The reaction [C2H3O2]* + Mo(NtBu)2(NMe2)2 → NMe2* + [C2H3O2]Mo(NtBu)2(NMe2) (Mo(NtBu)2(NMe2)2 = bis(tert-butylimido)bis(dimethylamido)molybdenum) at a full inhibitor layer of acetic acid (bound by AcOH + NH2* → C2H3O2* + NH3; 4.3 per nm²) on amorphous Si₃N₄ with 4.3 NH₂ and 4.3 NH per 100 Å² of surface (A = 1.16 nm² per cell) was studied in optB88-vdW//r2SCAN+rVV10 (remark: not checked against measurements; an unconfirmed saddle; its edge-sharing tetrahedra may be unusually reactive; one patch of a glass that a learned potential made; other bonds change too; the slab has a lower form), where its transition-state energy relative to the separated reactants equals 1.07 eV.
The reaction O-H* + AlMe3 → O-AlMe2* + CH4 (AlMe3 = trimethylaluminium) at a full inhibitor layer of (dimethylamino)trimethylsilane (bound by SiMe3(NMe2) + H* → SiC3H9* + C2H7N; 2.8 per nm²) on a-SiO₂ slab with 4.1 surface OH per nm² (A = 1.45 nm² per cell) was studied in ωB97M-V//r2SCAN+rVV10 (remark: not checked against measurements; one patch of a glass that a learned potential made; the slab has a lower form), where its transition-state energy relative to the separated reactants equals 0.43 eV, its barrier height measured from the adsorbed state equals 1.05 eV, its transition-state destabilization by the inhibitor (positive if raised), inhibited minus uninhibited surface at their respective best sites equals 1.15 eV, its ΔE, separated reactants → adsorbed products equals -1.77 eV and its reaction energy from the separated reactants to the separated products equals -1.81 eV.
Within rev-vdW-DF2//r2SCAN+rVV10, the reaction Hf(NMe2)4 → Hf(NMe2)3* + NMe2* (Hf(NMe2)4 = tetrakis(dimethylamido)hafnium) at a full inhibitor layer of 1,3-dimethylimidazol-2-ylidene (bound by IMe → C5H7N2* + ½ H2; 3.4 per nm²) on bare W(110) (1.48 nm² cell) (remark: not checked against measurements) is found to have a transition-state energy relative to the separated reactants of 2.25 eV, a barrier height measured from the adsorbed state of 2.83 eV, a transition-state destabilization by the inhibitor (positive if raised), inhibited minus uninhibited surface at their respective best sites of 5.25 eV and a ΔE, separated reactants → adsorbed products of 1.85 eV.
The reaction O-H* + MoO2Cl2 → O-MoO2Cl* + HCl at a full inhibitor layer of hexamethyldisilazane (bound by SiMe3(NHSiMe3) + H* → SiC3H9* + SiC3H11N; 2.7 per nm²) on amorphous Al2O3 with 7.2 OH per nm² (1.11 nm² cell) was studied in optB88-vdW//r2SCAN+rVV10 (remark: not checked against measurements; from a constrained structure, not a true saddle; one patch of a glass that a learned potential made; the products lie above the transition state; the slab has a lower form), where its transition-state energy relative to the separated reactants equals -0.11 eV.
The reaction Hf(NEtMe)4 → C12H31HfN4* + H* (by C-H scission; Hf(NEtMe)4 = tetrakis(ethylmethylamido)hafnium) at a full inhibitor layer of butylphosphonic acid (bound by BuPO3H2 → PC4H10O3* + ½ H2; 5.7 per nm²) on bare ruthenium(0001) (A = 1.57 nm² per cell) was studied in optB88-vdW//r2SCAN+rVV10 (remark: not checked against measurements; a structure isn't fully relaxed; a surface atom is drawn up, over an unknown barrier; from a constrained structure, not a true saddle; its electronic state is in doubt; the inhibitors move aside, over an unknown barrier; the reference layer relaxed to a lower form), where its transition-state energy relative to the separated reactants equals 7.78 eV, its barrier height measured from the adsorbed state equals 8.71 eV and its transition-state destabilization by the inhibitor (positive if raised), inhibited minus uninhibited surface at their respective best sites equals 10.41 eV.